At the r²SCAN level, orthorhombic Zr2Ti4GeAs2 in Amm2 (at a pressure of 1.5 GPa) shows a D(E) averaged from about 0.2 eV below to about 0.2 eV above EF of 0.431 states/eV per atom. According to PBEsol, rhombohedral In3Ga4Sb4As3 in R3m ((0001) biaxial strain, ε = +3.6%) has a volume of 30.0 Å3/atom. According to LAK, monoclinic PbSn4HgSe6 in P2/m (remark: doubtful: it includes the strain energy of another functional's geometry) has a formation energy from the elements of -0.28 eV/atom. At the PET-OMat-S (machine-learned potential) level, InSiP in R3m shows a modulus of rigidity (Hill average) of 37.39 GPa, a Hill Young's modulus EH of 94.08 GPa, an elastic stiffness c11 of 114.0 GPa, an elastic stiffness c12 of 41.86 GPa, an elastic stiffness c13 of 32.92 GPa and an elastic stiffness c33 of 141.3 GPa. At the HSE12s level, trigonal W3Cr3C2N4 in P3m1 (keeping the Nb3Cr3C2N4 lattice) shows a largest on-site spin moment of 2.753 Bohr magnetons. At the PBEsol level, tetragonal Ba2InBi5 in I4mm (-3.6% [110] uniaxial strain) shows a volume of 32.1 Å3/atom. According to PET-MAD-S 1.6 (machine-learned potential), tetragonal MgAg2F8 in I422 has a formation energy from the elements of -1.86 eV/atom. At the r²SCAN level, orthorhombic Fe3GaN in Cmcm shows a d_max from Ga to its first coordination shell of 2.814 angstrom. According to HSE06, tetragonal Pt2NbGe2 in I4/mmm has a formation energy from the elements of -0.20 eV/atom. At the LDA (VWN) level, Pt2In in P63/mmc shows a D(E) averaged from about 0.2 eV below to about 0.2 eV above EF of 0.312 states/eV per atom. At the r2SCAN+SOC level, monoclinic Au8Zn2Sn in C2/m shows a D(E) averaged from about 0.4 eV below to about 0.4 eV above EF of 0.271 states/eV per atom. According to SG4, monoclinic Ti2InTe4 in P2/m (remark: doubtful: it includes the strain energy of another functional's geometry) has a formation energy from the elements of -0.56 eV/atom. At the r²SCAN level, hexagonal MgMoN2 in P63/mmc (-0.5% [11-20] uniaxial strain) shows an orientationally averaged effective hole mass (harmonic average) of 0.421 mₑ, an energy difference ΔE with respect to the unstrained lattice of 0.432 meV per atom and a uniaxial stress (tension positive) of -2.611 GPa. At the rVV10 level, monoclinic C2H8FN4O4P in Cc (-1.5% [001] uniaxial strain) (remark: doubtful: the cell isn't fully relaxed) shows an energy difference ΔE with respect to the unstrained lattice of 0.132 meV per atom and a uniaxial stress (tension positive) of -0.317 GPa. According to TM, FeIrNiGa in F-43m has a volume of 12.6 Å3/atom. At the PBEsol+DMFT level, triclinic NiTa2Cl12 in P-1 (-2.4% [100] uniaxial strain) shows a largest local d moment surviving at long times in the paramagnet of 1.864 Bohr magnetons and a largest instantaneous d-shell magnetic moment of 1.903 Bohr magnetons.